At the PBEsol level, ordered PtSe<sub>0.5</sub>S<sub>0.5</sub> (Fmmm, no. 69) (-2.25% uniaxial strain along [100]) shows a ΔE vs. the undeformed cell of 4.021 meV per atom and a stress along the uniaxial loading direction (positive for tension) of -2.862 GPa.

According to LDA, ZnAsSe<sub>2</sub>S (P-1, no. 2) (on the lattice of ZnPSe2S) has a calculated VBM–CBM gap of 0.97 eV.

At the r2SCAN level, BaCdGe (P6<sub>3</sub>/mmc, no. 194) (on the lattice of BaAuGe) shows a mean nearest-neighbour distance of 2.903 Å and a mean Cd-site bond distance (CN = 3) of 2.573 Å.

According to r²SCAN-L, Hf<sub>2</sub>InN (R3m, no. 160) has a V/N of 16.8 Å^3/atom.

According to r²SCAN+rVV10, ordered In<sub>0.5</sub>Ga<sub>0.5</sub>Sb<sub>0.75</sub>As<sub>0.25</sub> (P3m1, no. 156) (+3% biaxial strain in the (0001) plane) has an average DOS within approximately ±0.2 eV of the Fermi level of 0.068 states/eV per atom.

According to HISS+SOC, VTiCN (P4/nmm, no. 129) has an average DOS within approximately ±0.2 eV of the Fermi level of 0.393 states/eV per atom.

According to LDA, K<sub>2</sub>AgSb (Cmcm, no. 63) (-1.5% uniaxial strain along [100]) has a ΔE vs. the undeformed cell of 0.959 meV per atom and a stress along the uniaxial loading direction (positive for tension) of -0.646 GPa.

At the HSE06 level, NbIr (Cmcm, no. 63) shows an average DOS within approximately ±0.2 eV of the Fermi level of 0.521 states/eV per atom and an average Fermi velocity of 4.890 10⁵ m/s.

According to vdW-DF2, Na<sub>2</sub>YSbO<sub>4</sub> (P2/m, no. 10) has an effective mass of electrons of 0.46 mₑ.

At the PBEsol level, La<sub>2</sub>Rh<sub>4</sub>CuNiB<sub>2</sub> (I4/mmm, no. 139) shows a lowest optical-branch frequency at the BZ center (negative for an imaginary mode) of 11.71 cm⁻¹.

According to r2SCAN, LaAgMgAl<sub>4</sub> (P4/mmm, no. 123) has an average DOS within approximately ±0.2 eV of the Fermi level of 0.363 states/eV per atom.

At the rVV10 level, Pb<sub>2</sub>SnBr<sub>6</sub> (R-3m, no. 166) (at 4 GPa) (remark: without LO-TO splitting) shows an ω<sub>max</sub>(Γ) of 177 cm⁻¹.

According to LDA, NaTaN<sub>2</sub> (I-42d, no. 122) has a calculated VBM–CBM gap of 2.64 eV.

According to rVV10, β-arsenic telluride (-4.5% uniaxial strain along [0001], other dimensions held) has a ΔE vs. the undeformed cell of 10.73 meV per atom and a stress along the uniaxial loading direction (positive for tension) of -2.831 GPa.

At the PBEsol level, Cs<sub>2</sub>SnZn<sub>2</sub>Te<sub>4</sub> (C2/m, no. 12) shows a V/N of 34.6 Å^3/atom.

At the optPBE-vdW level, Sr2Li2SiGe (P4mm) shows a V/N of 24.7 Å^3/atom.